r²SCAN with HSE06's shift run on non-crystalline Ga14Sb21Te65 (remark: a learned potential made the glass; this method failed a lab check: Tauc gap, between like materials) finished: computed optical band gap (Tauc) = 0.866 eV
r²SCAN with HSE06's shift run on non-crystalline Ti0.65Nb0.35O2.175 (remark: a learned potential made the glass) finished: computed optical band gap (Tauc) = 4.03 eV, optical constant n at 633 nm = 2.369
r²SCAN with HSE06's shift run on non-crystalline Ta0.5Lu0.33Hf0.17O2.085 (remark: a learned potential made the glass) finished: computed optical band gap (Tauc) = 4.84 eV, optical constant n at 633 nm = 2.067
r²SCAN with HSE06's shift run on amorphous Si38Se62 (remark: a learned potential made the glass; this method failed a lab check: Tauc gap, between like materials) finished: computed optical band gap (Tauc) = 2.51 eV
r²SCAN with HSE06's shift run on non-crystalline Ge35S39Sb26 (remark: a learned potential made the glass; this method failed a lab check: Tauc gap, between like materials) finished: computed optical band gap (Tauc) = 0.668 eV
r²SCAN with HSE06's shift run on non-crystalline Al0.56Si0.44O1.72 (remark: a learned potential made the glass) finished: computed optical band gap (Tauc) = 6.21 eV, optical constant n at 633 nm = 1.596
r²SCAN with HSE06's shift run on amorphous 93.6ZrO2·6.4Sc2O3 (remark: a learned potential made the glass) finished: computed optical band gap (Tauc) = 5.13 eV, optical constant n at 633 nm = 2.169
r²SCAN with HSE06's shift run on amorphous Zr60W40 oxide (remark: a learned potential made the glass) finished: computed optical band gap (Tauc) = 4.18 eV, optical constant n at 633 nm = 2.078